Calculated properties

crystal; space group; system; method; remark; result
monoclinic HfO2; P21/c; Ca on Hf's site next to F on O's site, charge 0, spin 1/2, on the O site with 3 Hf at a mean 2.08 Å, about C1 symmetry, nucleus: Ca with 1 F at 2.23 Å and 6 O at 2.25 to 2.38 Å, part of the defect, 2.35 Å from the atom with the most spin; PBEsol on HSE06 geometries; "this charge is never the stable one; the sign means little, as η is near 1"; ⁴³Ca nuclear quadrupole coupling constant 3.10 MHz
diamond cubic Si; -; Ca in an interstitial position, charge 0, spin 1, about C3v symmetry, nucleus: Ca with 10 Si at 2.56 to 2.82 Å, part of the defect and with the most spin; HSE06; probably depends on the cell's size; "⁴³Ca nuclear quadrupole coupling constant -0.36 MHz; η_EFG 0.00; site spin magnetisation (Voronoi-cell integration) 0.123 electrons; atomic s spin population ρs (PAW sphere) 0.003 electrons; atomic d spin population ρd (PAW sphere) 0.080 electrons"
alpha-Al2O3; R-3c; substitutional Ca impurity at the Al site, charge 0, spin 1/2, about C1 symmetry, nucleus: Ca with 6 O at 2.08 to 2.31 Å, part of the defect, 2.15 Å from the atom with the most spin; r2SCAN on HSE06 geometries; -; "⁴³Ca nuclear quadrupole coupling constant -4.97 MHz; site spin magnetisation (Voronoi-cell integration) 0.014 electrons"
wurtzite AlN; P63mc; B on Al's site next to Ca on Al's site, charge +1, spin 1, about C1 symmetry, nucleus: Ca with 5 N at 2.18 to 2.92 Å, part of the defect, 2.92 Å from the atom with the most spin; r2SCAN on HSE06 geometries; -; "⁴³Ca nuclear quadrupole coupling constant -3.79 MHz; site spin magnetisation (Voronoi-cell integration) 0.046 electrons"
cubic Y2O3; Ia-3; Zr–Ca complex (Zr(Y)–Ca(Y)), charge +1, spin 1/2, on the Y site with 6 O at a mean 2.28 Å and the Y site with 6 O at a mean 2.28 Å, about C1 symmetry, nucleus: Ca with 6 O at 2.34 to 2.50 Å, part of the defect, 2.5 Å from the atom with the most spin; DD-PBE0 on HSE06 geometries; -; "⁴³Ca nuclear quadrupole coupling constant -5.12 MHz; site spin magnetisation (Voronoi-cell integration) 0.000 electrons"